[r2SCAN meta-GGA] threefold-coordinated Ga with a dangling bond, bonded to two As and one O, near the interface of Al2O3 on the cation-terminated In0.5Ga0.5As(001) surface, 0.5 Å into the In0.5Ga0.5As from interface 2, the lower cation-terminated (001) face of In0.5Ga0.5As against Al2O3, total charge 0, reaction: among the atoms of Ga-H + HCl, a step that breaks Ga-H, Al-O, Al-O and O-H and forms Ga-Cl, In-Cl and H-H (remark: one path at one site in one model; the start was held apart, and is no minimum; the path dips below its start; the start differs between HSE06 and r2SCAN; not checked against measurements): ΔE = E_final − E_initial = -1.83 eV
[RPBE] Mn3 cluster adsorbed on clean RuO2(110), most favorable adsorption geometry found, cluster unreacted with the surface (remark: the same calculation in r2SCAN+rVV10 missed its lab check; a much lower form may have been missed; rests on an intact structure that is metastable against reacting with the surface; the slab's magnetism may be an artefact; its magnetic state differs between methods): −E_form per atom of the adsorbed cluster, relative to isolated adatoms (positive = stable) = -0.12 eV, E_detach (one atom to an isolated adatom) = -0.02 eV, binding energy per atom relative to free atoms (positive = bound) = 3.03 eV
[G0W0@ωB97X-D3(BJ)//ωB97X-D3(BJ)] gaseous GeF4(thf), name: tetrafluoro(tetrahydrofuran)germanium: negative of the energy of occupied level 1 relative to vacuum, counted from the highest, degenerate levels grouped = 11.8 eV, negative of the energy of occupied level 2 relative to vacuum, counted from the highest, degenerate levels grouped = 13.2 eV, negative of the energy of occupied level 3 relative to vacuum, counted from the highest, degenerate levels grouped = 13.4 eV, negative of the energy of occupied level 4 relative to vacuum, counted from the highest, degenerate levels grouped = 13.8 eV, negative of the energy of occupied level 5 relative to vacuum, counted from the highest, degenerate levels grouped = 14.0 eV, negative of the energy of occupied level 6 relative to vacuum, counted from the highest, degenerate levels grouped = 14.1 eV
[DFT (PBEsol)] a single Cu adatom on Pt(111) with a quarter monolayer of C (remark: not checked against measurements; the added element's arrangement is assumed): surface migration energy by the hopping mechanism, easiest direction = 0.578 eV
[LDA on r2SCAN+rVV10 geometries] Na in place of Zn at the 180° domain wall on (21-30) in wurtzite ZnO, an IDB* with a kink every 2½ cells, whose step moves those kinks, charge -1, one defect per 89 Å² of wall (remark: not checked against measurements; uncorrected for its images' field, which can attract the wall): energy of attraction between the defect and the domain wall (negative if they repel) = 0.094 eV, absolute value of the defect energy difference between the two domains = 0.000 eV
[rev-vdW-DF2] bare W(110) surface, ordered monolayer of C6H6O (R-OH → RO* + ½ H2, R = phenyl), packing density 4.04 molecules/nm², 2 per supercell (remark: this kind of calculation missed its lab check; such tilts were far too large; a ring has leant over, and binds through its carbons): average cant angle of the tails, measured from the surface normal = 54 °
[r2SCAN with half a core hole] amorphous Ga-Zn oxide (Ga:Zn = 1:5), mean spectrum of 8 random O atoms, defect-free, quenched sample 3, 1 eV broadening, energy scale calibrated to ZnO's measured peak (remark: not checked against measurements; a learned potential made the glass): height of the only peak in the O K-edge absorption cross-section = 1.13 Mb
[HSE06 hybrid DFT] tetragonal SrTiO3 (I4/mcm), Mg on Ti's site, net spin 1 μB at charge -1 and 0 μB at charge -2 (remark: one charge is never the lowest (negative U); depends on the cell's size; the host itself traps this carrier about as well; may include a distortion of the host itself): ε(-/2-) − E_v = 0.27 eV, E_c − ε(-/2-) = 3.08 eV
[r2SCAN+rVV10] clean Mo(110) surface, band of the rock of CH3 bonded to C (the highest in wavenumber of 3 such; one mode per cell) at the reacting site after the step AlMe2(OiPr) → AlMe(OiPr)* + Me*, cell covering 1.1 square nanometres (remark: not checked against measurements; the product may have lower forms): out-of-plane IR intensity per cell = 8.3 km/mol
[one-shot HSE06 on r2SCAN+rVV10 orbitals and geometries] freestanding (100)-oriented film of TiO2 in the α-PbO2 structure (Pbcn, 6 cation layers thick), indexing cell 4.5 Å × 5.5 Å × 4.9 Å, H2O uptake of 3 per 27 Å² per side (remark: the same calculation in r2SCAN+rVV10 missed its lab check): specific surface energy (mean of both faces, relative to the crystal and free H2O at 0 K) = -0.24 J m-2, average adsorption energy E_ads per H2O molecule, referenced to the clean slab (negative if favourable) = -0.853 eV
[DD-PBE0 on HSE06 geometries] alpha-gallium nitride, O incorporated on the N sublattice adjacent to Fe incorporated on the Ga sublattice (O_N–Fe_Ga), charge 0, spin 2, about Cs symmetry, nucleus: Ga with 4 N at 1.92 to 1.96 Å, 3.12 Å from the atom with the most spin, mean of 2 alike (remark: the isotropic part lacks core polarization): ⁶⁹Ga isotropic hyperfine coupling = 11.1 MHz, dipolar hyperfine coupling T(⁶⁹Ga) (A∥ = A_iso + 2T) = 0.87 MHz
[HSE06 on r2SCAN+rVV10 geometries] t-phase Hf0.5Zr0.5O2 (space group P42/nmc) with 6.25 cation% Ge and 6.25 cation% Ti, no applied stress, one SQS realization with cell contents Hf14Zr14Ge2Ti2O64 (remark: not checked against measurements): calculated VBM–CBM gap (counting any defect levels) = 4.63 eV